Computed values

According to r2SCAN+rVV10, the removal of one surface atom as Ru(g) on initially bare Ru(0001), after adsorbing 5.3 N per nm² (0.76 nm² cell) (remark: not checked against measurements; an upper bound) has a removal energy at the easiest site found, with any ligands taken from the surface of 8.59 eV. According to r2SCAN, an O atom (bonded to 1 In and 2 Ga; 2.45 Å from the defect) at interstitial H (charge -1; as H on metal; nearest metals Ga at 1.6 Å, Zn at 1.7 Å, Ga at 2.5 Å, Ga at 3.0 Å and In at 3.0 Å) in amorphous InGaZnO_x (In/Ga/Zn molar ratio 2/3/1) (remark: such values missed their lab check; a learned potential made the glass; usually not the lowest form at this charge; includes a lasting rearrangement of the glass) has a C_Q(¹⁷O) of 5.48 MHz and an electric field gradient asymmetry parameter of 0.80. According to vdW-DF2, atomic Cl adsorbed on TiN(111), with a full layer of F in the places of the next N (surface concentration 1.08E14 cm-2) (remark: an idealized termination; a bond of the surface opens) has a shortest bond from adsorbate Cl to surface Ti of 2.54 Å. According to LAK on r2SCAN geometries, an In atom (neighbours O at 2.14, 2.16, 2.17, 2.23, 2.28 and 2.31 Å; nearest metal Zn at 2.79 Å; 3.24 Å from the defect) at interstitial H (charge +1; as a hydroxyl; nearest metals Zn at 2.3 Å, Ga at 2.4 Å, Ga at 2.7 Å, Zn at 2.9 Å and Zn at 3.1 Å) in amorphous InGaZnO_x (In/Ga/Zn molar ratio 1/1/2) (remark: such values missed their lab check, which had only other elements; a learned potential made the glass; includes a lasting rearrangement of the glass) has a ¹¹⁵In NMR quadrupolar coupling parameter C_Q of -111 MHz and an electric field gradient asymmetry parameter of 0.67. According to RPBE on r2SCAN+rVV10 geometries, one Ti adatom on free-standing monolayer 1H-MoS2 with one Mo replaced by Re (remark: the same calculation in r2SCAN+rVV10 missed its lab check; a lower state that displaces an atom of the sheet isn't counted) has a binding energy at the most stable site, relative to the free atom (positive = bound) of 2.76 eV and a relative energy of the deepest site (zero: adatom on pristine sheet) of -0.68 eV. At the harmonic transition-state theory on r2SCAN+rVV10//rev-vdW-DF2 level, the dissociation of adsorbed SiF3I into adsorbed SiF2I and F on the Ni/Si-terminated NiSi(111) surface (remark: the same calculation in rev-vdW-DF2 missed its lab check on barriers; only an estimate, as no saddle converged) shows a log10 of the forward rate constant in s⁻¹ at 200 °C of 8.7, a log10 of the forward rate constant in s⁻¹ at 300 °C of 9.2, a log10 of the forward rate constant in s⁻¹ at 400 °C of 9.6, a log10 kb (s⁻¹ per site, unit coverages) at 300 °C of -3.2 and a log10 of the probability of reaction per surface impingement from the gas at 300 °C of -3.5. At the HSE06 on r2SCAN geometries level, an In atom (with a share of the trapped electrons; neighbours O at 2.10, 2.13, 2.14 and 2.22 Å; nearest metal In at 3.05 Å; 1.91 Å from the defect) at an O vacancy (charge 0; the missing O was bonded to 3 In; nearest metals In at 1.9 Å, In at 1.9 Å, In at 2.0 Å, Ga at 3.5 Å and In at 3.8 Å) in amorphous InGaZnO_x (In/Ga/Zn molar ratio 3/1/1) (remark: such values missed their lab check, which had only other elements; a learned potential made the glass) shows a ¹¹⁵In NMR quadrupolar coupling parameter C_Q of 281 MHz and an electric field gradient asymmetry parameter of 0.47. At the harmonic transition-state theory on r2SCAN+rVV10//rev-vdW-DF2 level, the reaction Mo(NH)Cl3* → Mo(HCl)NCl2* on Mo/N-terminated β-Mo2N(001) (remark: the same calculation in rev-vdW-DF2 missed its lab check on barriers; a bond is so stretched that an adsorbate may be little more than its pieces; no saddle was found on the path) shows a lg(k_rev/s⁻¹) at 300 °C of 12.4. At the ωB97M-V//r2SCAN+rVV10 level, MoO2Cl2 adsorbed on a full inhibitor layer of dichlorodimethylsilane (bound by SiMe2Cl2 + H* → SiC2H6Cl* + HCl; 2.8 per nm²), less one molecule per cell, on amorphous SiO2 surface bearing 4.1 OH groups per nm² (1.45 nm² surface unit cell) (remark: not checked against measurements; one patch of a glass that a learned potential made; the slab has a lower form) shows an energy of molecular adsorption, with negative values meaning bound of -0.72 eV. According to rev-vdW-DF2, the reaction cyclo[CH(SiCl)CHCHCHCH]* → cyclo[CH(Si)CHCHCHCH]* + Cl* on Si-terminated TiSi(210) (axes b < c < a) (remark: this method missed its lab check) has a forward barrier Ea,fwd, referenced to the adsorbed reactant of 0.28 eV. According to ωB97M-V//ωB97X-D3(BJ), gaseous SeI3⁻ (anion of: selenium triiodide) has a 2S+1 (ground state) of 1. According to HSE06, Nb6Zn7 (R-3m) (r2SCAN-relaxed structure) has an average carrier speed at the Fermi level of 4.38 ×10⁵ m/s. According to ωB97M-V//ωB97X-D3(BJ), gaseous Al(SiH3)Cl (name: chloro(silyl)aluminium) has an Al 3p component of the MO emptied upon vertical ionization of 33 %, an Al 3s component of the MO emptied upon vertical ionization of 27 %, a Si 3p component of the MO emptied upon vertical ionization of 15 %, a Cl 3p component of the MO emptied upon vertical ionization of 8 %, a H 1s component of the MO emptied upon vertical ionization of 5 % and a fraction of the vertically ionized orbital outside the occupied free-atom shells of 8 %. At the LDA level, ZrO2, tetragonal, S.G. P42/nmc, 12.5% of cation sites occupied by Ce (zero stress, one Zr28Ce4O64 special quasirandom structure (SQS)) (remark: the same calculation in r2SCAN+rVV10 missed its lab check) shows an orientationally averaged static dielectric constant, clamped cell of 37.5, a smallest principal static relative permittivity, strain-clamped of 24.2, a middle principal static relative permittivity at fixed strain of 41.4 and a highest principal static k value at fixed strain of 46.7. At the ωB97M-V//ωB97X-D3(BJ) level, the H⁻ + FeH dissociation channel of isolated FeH2⁻ (remark: not checked against measurements) shows an energy of dissociation at 0 K of 3.04 eV. At the r2SCAN level, N at the coincidence interface of Ir(111) with O-terminated α-quartz SiO2(0001) (one solute atom per 0.83 nm², matched at 13:4 surface cells, rotated by 13.9°, SiO2 strained by -0.4% and -0.4%) (remark: not checked against measurements; an idealized interface, with no sites tried inside the SiO2; the partner has distorted; the fracture surfaces are metastable; the bare oxygen-rich face may have a lower form) shows a surface segregation energy of an interstitial solute from bulk Ir onto the Ir fracture surface (< 0 when bound) of -3.15 eV. At the ωB97M-V//r2SCAN+rVV10 level, In(NMe2)3 adsorbed on amorphous InGaZnO4 with 6.9 OH per nm² (molecular adsorption, coverage 0.86 nm⁻²) (remark: not checked against measurements; one small patch, and a learned potential made the glass; counts from the monomer, though the vapour can be largely dimers; the surface is metastable, as it has a lower form) shows an adsorbate binding energy Eb (more negative = stronger binding) of -3.34 eV. According to r2SCAN+rVV10, wz-ZnO with a cation-site Sr concentration of 8.33% (zero pressure, single Zn44Sr4O48 SQS realization, uniform (no nucleation or domain walls) switching through the layered hexagonal structure) has an average volume per cation in the transition-state structure of 23.65 Å^3, a ratio of lattice constants c/a at the transition state of 1.309 and a calculated bandgap (at the transition state) of 1.5 eV. According to r2SCAN, W migration by the vacancy mechanism in TaN (P-6m2) (on Ta's site, paired with a vacancy of Ta, rich limits set by the pure elements or spontaneous vacancies, ignoring other compounds) (remark: this method missed its lab check; diffusion in real samples may be far faster) has an activation energy of diffusion with equilibrium vacancies, Ta-rich of 7.24 eV and an activation energy of diffusion with equilibrium vacancies, N-rich of 4.58 eV. At the r2SCAN level, an extra Si atom in amorphous Ti35Al15N50 (relaxed from the largest voids, mean over sites) (remark: this method missed its lab check; a learned potential made the glass; single hops understate the barrier to diffusion) shows an Em of the easiest single hop of 1.67 eV and a solution energy at the easiest hop's saddle against bulk Si of 2.41 eV. At the r2SCAN+rVV10 level, tetrakis(ethylmethylamido)hafnium adsorbed on a full inhibitor layer of 3-hexyne (bound by hexyne → C6H9* + ½ H2; 2.7 per nm²) on clean Cu(111) (1.48 nm² surface unit cell) (remark: not checked against measurements) shows an energy of molecular adsorption, with negative values meaning bound of -0.81 eV. At the transition-state theory on PBEsol with r2SCAN+rVV10's prefactor level, a single In adatom on bare InP(110) (remark: the same calculation in r2SCAN+rVV10 missed its lab check on barriers) shows an adatom hop rate per path along the easy diffusion direction at 25 °C of 8.5e+07 s⁻¹, an adatom hop rate per path along the easy diffusion direction at 100 °C of 5.9e+08 s⁻¹, an adatom hop rate per path along the easy diffusion direction at 250 °C of 5.4e+09 s⁻¹ and an adatom hop rate per path along the easy diffusion direction at 400 °C of 1.8e+10 s⁻¹. At the r2SCAN level, an O atom (bonded to 3 In; 3.37 Å from the defect) at an O vacancy (charge 0; the missing O was bonded to 2 In and 2 Zn; nearest metals In at 1.4 Å, Zn at 1.8 Å, Zn at 2.6 Å, In at 2.6 Å and Zn at 3.1 Å) in amorphous InGaZnO_x (In/Ga/Zn molar ratio 5/1/3) (remark: not checked against measurements; a learned potential made the glass; with the core hole its sign may differ) shows an initial-state contribution to the O 1s binding energy shift from the average over O atoms in the defect-free film of -0.33 eV and an initial-state O 1s core-level binding energy shift relative to the same atom in the defect-free structure of 0.19 eV. According to r2SCAN, a Mn substitutional on Ga (MnGa) in wurtzite gallium(III) nitride (most stable configuration of each charge state) (remark: not checked against measurements) has a min eig(Pij), elastic dipole tensor, q = +1, EF − E_VBM = 0 (positive for expansion) of -4.6 eV, a median eigenvalue of Pij for q = +1 and EF = Ev (positive = lattice expansion) of -0.9 eV and an elastic dipole tensor, max. principal value (q = +1, EF at VBM, > 0 for expansion) of 5.1 eV.